First-principles data

formula  symmetry  theory  estimated depth of Ce³⁺'s 5d level below the conduction band [eV]
weberite-type La3TaO7  -  PBEsol, at the ground state's structure  -0.01
N-melilite (Y2Si3O3N4)  -  PBEsol, at the ground state's structure  0.43
X1-gadolinium orthosilicate  -  PBEsol, at the ground state's structure  0.65
NaYI4  P2/c  r2SCAN+U, at the ground state's structure  0.82
Ba2Zn2(PO4)2(TeO3)  P21/c  r2SCAN+U, at the ground state's structure  0.67
KGd(CO3)2  C2/c  r2SCAN+U, at the ground state's structure  0.51
K3GdBr3Cl3  P21  r2SCAN+U, at the ground state's structure  1.04
barium chloride phosphate  P63/m  r2SCAN+U, at the ground state's structure  1.92
K3GdI6  P21/c  r2SCAN+U, at the ground state's structure  0.69
KNa2GdBr6  R3  PBEsol, at the ground state's structure  1.22
LBGO stillwellite  P31  PBEsol, at the ground state's structure  -0.26
bastnäsite-(Y) (yttrium carbonate fluoride)  -  r2SCAN+U, at the ground state's structure  0.33
LiSrBS3  Pnma  r2SCAN+U, at the ground state's structure  0.54
Gd2B4O9  P-1  PBEsol, at the ground state's structure  0.80
KLaSiO4  Pnma  r2SCAN+U, at the ground state's structure  0.88
cubic gadolinium(III) oxide  -  PBEsol, at the ground state's structure  0.39
Gd3YO6  R-3  PBEsol, at the ground state's structure  -0.13
CsGdSiS4  P212121  PBEsol, at the ground state's structure  0.61
La2MgO2Se2  P-4m2  r2SCAN+U, at the ground state's structure  0.13
NaGdGeO4  Pnma  r2SCAN+U, at the ground state's structure  -0.22
Lu6Ge4O17  P2/c  r2SCAN+U, at the ground state's structure  -0.18
CaLaGa3O7  Cmm2  r2SCAN+U, at the ground state's structure  -0.26
La9Al5Se21  R3  PBEsol, at the ground state's structure  0.25
Sr2Sc2(B2O5)(BO3)2  P-1  r2SCAN+U, at the ground state's structure  0.84
Rb2CaH4  I4/mmm  PBEsol, at the ground state's structure  1.90